First-principles data

## NaCrSi2O6 [C2/c]
r²SCAN results
density: 3.59 g/cm³
energy above competing phases: -32 meV/atom
cohesive energy: 5.87 eV/atom
experimental value: density 3.56 g/cm³ (kosmochlor)

## SnMgNa2 [No. 216]
r²SCAN results
density: 3.25 g/cm³
energy above competing phases: 31 meV/atom
cohesive energy: 2.03 eV/atom

## FeK2O4 [No. 227]
r2SCAN+U results
density: 2.92 g/cm³
energy above competing phases: 211 meV/atom
experimental value: FeK2O4 (Pnma): density 2.829 g/cm³

## AlNi6Te2 [No. 107]
r²SCAN results
density: 8.17 g/cm³
energy above competing phases: 52 meV/atom
cohesive energy: 4.26 eV/atom
states at Fermi level: 0.52 per eV per atom

## SnNbRu2 [No. 225]
GGA-PBEsol results
density: 10.90 g/cm³
states at Fermi level: 1.31 per eV per atom

## YTlTe2 [No. 166]
r²SCAN results
density: 6.51 g/cm³
energy above competing phases: -58 meV/atom
cohesive energy: 3.95 eV/atom
experimental value: density 6.49 g/cm³ (α-NaFeO2 type, X-ray density)

## CrRaFrF5 [No. 47]
r2SCAN+U+rVV10 results
density: 6.16 g/cm³
energy above competing phases: 127 meV/atom

## CuI2Cl4 [No. 45]
r2SCAN+rVV10 results
density: 3.74 g/cm³
energy above competing phases: 81 meV/atom
cohesive energy: 2.16 eV/atom

## FeBr2 [No. 12]
r2SCAN+U+rVV10 results
density: 4.68 g/cm³
energy above competing phases: -205 meV/atom
experimental value: FeBr2 (P-3m1): density 4.636 g/cm³ (298 K)

## NbHSe2 [No. 194]
vdW-DF-cx results
density: 6.25 g/cm³
energy above competing phases: -54 meV/atom

## Ca2Ag2In [P4/mbm]
r²SCAN results
density: 5.44 g/cm³
energy above competing phases: 26 meV/atom
cohesive energy: 2.84 eV/atom
states at Fermi level: 0.51 per eV per atom

## NpGeTe [I4/mmm]
r2SCAN+rVV10 results
density: 9.54 g/cm³
energy above competing phases: 62 meV/atom
cohesive energy: 4.67 eV/atom
states at Fermi level: 0.45 per eV per atom